Computed values

| Compound | Case | Theory | Remark | ¹⁷O C_Q [MHz] | EFG asymmetry parameter η |
|---|---|---|---|---|---|
| amorphous InGaZnO4 (cooled at 270 K/ps) | O atom (of a hydroxyl; neighbours Ga at 1.92 Å (which has 5 O), Zn at 2.01 Å (4 O), In at 2.50 Å (5 O); H at 0.971 Å; 0.97 Å from the defect) at interstitial H (charge -1; as a hydroxyl; nearest metals Zn at 2.4 Å, Ga at 2.4 Å, Ga at 2.5 Å, In at 2.7 Å and Zn at 2.7 Å) | HSE06 on r2SCAN geometries | such values missed their lab check; a learned potential made the glass; the structure isn't a minimum in HSE06; it may ionize in a larger cell; metals trap two of the electrons, and in HSE06 such forms are almost never as stable as charge +1 | 6.93 | 0.71 |